DFT results

Within r2SCAN+rVV10, a free-standing (111) film of 5 cation layers cut from polar orthorhombic (Pca21) Hf0.5Zr0.5O2 (polar axis c, Hf and Zr in alternate planes, with 6 H2O taken up on each face per 45 Å² cell) (remark: not checked against measurements) is found to have a mean bond length of O bound to 3 cations (at the polarization's negative face) of 2.11 Å, a mean Bader charge of O bound to 3 cations (at the polarization's negative face) of -1.32 e, a mean bond length of O bound to 4 cations (at the polarization's negative face) of 2.18 Å, a mean Bader charge of O bound to 4 cations (at the polarization's negative face) of -1.34 e, a mean bond length of OH bound to 1 cation (at the polarization's negative face) of 2.09 Å and a mean Bader charge of OH bound to 1 cation (at the polarization's negative face) of -0.67 e.